AM05 gives Ba$_2$Se$_5$Sr$_2$Te$_3$Ti$_2$ [No. 1] (remark: doubtful: it includes the strain energy of another functional's geometry) a mixing energy relative to BaSrTiSe$_4$ and BaSrTiTe$_4$ in the P21/m structure of 13.04 meV per atom.